rutile GeO2 (P42/mnm, tetragonal), point defect Au_Ge, charge 0, spin 1/2, about C2h symmetry, nucleus: Au with 6 O at 1.96 to 2.10 Å, part of the defect and with the most spin by PBEsol on HSE06 geometries (remark: transition-metal guests' couplings missed their lab check; the orbital term is left out, and may be large) → ¹⁹⁷Au isotropic hyperfine coupling constant -76.8 MHz, b(¹⁹⁷Au) (A∥ = A_iso + 2b) 18.3 MHz
Si-I, Au_Si–Se_Si pair, charge +1, spin 1, about C3v symmetry, nucleus: Au with 3 Si at 2.40 Å and 1 Se at 2.74 Å, part of the defect and with the most spin by r2SCAN on HSE06 geometries (remark: transition-metal guests' couplings missed their lab check; the ground state is unsure; the orbital term is left out, and may be large) → ¹⁹⁷Au isotropic hyperfine coupling constant -57.3 MHz, b(¹⁹⁷Au) (A∥ = A_iso + 2b) -10.7 MHz
beta-Ga2O3, point defect Au_Ga, charge -1, spin 1/2, on the Ga site with 6 O at a mean 2.00 Å, about C1 symmetry, nucleus: Au with 5 O at 2.09 to 2.42 Å, part of the defect and with the most spin by HSE06 (remark: transition-metal guests' couplings missed their lab check; the orbital term is left out, and may be large) → ¹⁹⁷Au isotropic hyperfine coupling constant -192 MHz, b(¹⁹⁷Au) (A∥ = A_iso + 2b) -26.7 MHz
wurtzite GaN, point defect Au_Ga, charge -1, spin 1/2, about C3v symmetry, nucleus: Au with 4 N at 2.15 to 2.22 Å, part of the defect and with the most spin by PBEsol on HSE06 geometries (remark: transition-metal guests' couplings missed their lab check; the orbital term is left out, and may be large) → ¹⁹⁷Au isotropic hyperfine coupling constant -57.0 MHz, b(¹⁹⁷Au) (A∥ = A_iso + 2b) 23.9 MHz